Computed values

NC-Si(O)-NH-Si-Br dimer structure (ε = +1%) | VASP (PBE, initial state) | N 1s XPS peak shift -0.54 eV | shift in 2p binding energy of the Si atom on the left 0.59 eV | 2p core-level shift (CLS) of the right-hand silicon atom 0.69 eV
H2N–Si–CH2–Si–NH2 dimers at −1% strain | VASP (PBE, initial state) | N 1s XPS peak shift 0.16 eV | 2p core-level shift (CLS) of the right-hand silicon atom 0.19 eV
HO–Si(NH)–O–Si–NH2 dimers at −1% strain | VASP (PBE, half hole) | N 1s XPS peak shift -0.01 eV | shift in 2p binding energy of the Si atom on the left 1.87 eV
surface with H₂N–Si(NH)–Si–H dimers under +1.5% strain | VASP (PBE, half hole) | N 1s XPS peak shift 0.11 eV | shift in 2p binding energy of the Si atom on the left 0.76 eV | 2p core-level shift (CLS) of the right-hand silicon atom 0.07 eV
F–Si–O–Si(NH)–NH₂ surface dimer (ε = −1%) | VASP (PBE, half hole) | N 1s XPS peak shift 0.33 eV | shift in 2p binding energy of the Si atom on the left 2.12 eV
H2N–Si–Si–F dimers at +2% strain | VASP (PBE, initial state) | N 1s XPS peak shift -0.31 eV
surface of HO–Si–O–Si–CN dimers strained by +1% | r2SCAN ΔSCF with a full core hole | N 1s XPS peak shift -0.84 eV | shift in 2p binding energy of the Si atom on the left 1.32 eV
NC–Si–O–Si(NH)–Br dimers at +1.5% strain | VASP (PBE, half hole) | N 1s XPS peak shift -0.94 eV | 2p core-level shift (CLS) of the right-hand silicon atom 1.55 eV
H₂N–Si(O)–S–Si–OH surface dimer at +0.5% strain | VASP (PBE, half hole) | N 1s XPS peak shift 0.32 eV | 2p core-level shift (CLS) of the right-hand silicon atom 1.38 eV